First-principles data

| formula | symmetry | theory | remark | formation energy from the elements [eV per atom] |
|---|---|---|---|---|
| yttrium gold silicide (YAu2Si2) | I4/mmm | PET-MAD-S 1.6 (machine-learned potential) | - | -0.60 |
| lanthanum lutetium cobalt silicide (LaLuCo2Si2) | Imma | DFT-PBEsol | - | -0.74 |
| tantalum ruthenium aluminum nitride (Ta2RuAlN2) | P4/nmm | DFT-PBEsol | - | -0.71 |
| HfTiNi3W intermetallic | R3m | MS1 | - | -0.23 |
| Ta2Ru intermetallic | I4/mmm | r²SCAN+SOC | doubtful: it includes the strain energy of another functional's geometry | -0.33 |
| CsCa4P2As | P4/mmm | MACE-MPA-0 (machine-learned potential) | - | -0.91 |
| Ca2RuZnO6 | I4/m | DFT-r2SCAN | - | -2.04 |
| GaAlBP3 | P3m1 | rSCAN | - | -0.34 |